## m-hafnium oxide, substitutional C impurity at the O site (C_O), 3-fold Hf-coordinated O site, mean distance 2.08 Å, total magnetic moment 1 μB for q = +3 and 0 μB for q = +2
DD-r²SCAN results
remark: it has rearranged away from the named sites; one charge is never the lowest (negative U); the spin is unsure; the host also self-traps holes; such barriers missed their lab check, and real ones can be far lower
classical thermal barrier for hole capture from the 1D configuration-coordinate model, starting charge state +2: 1.04 eV
Marcus hole-capture barrier, q = +2: 1.11 eV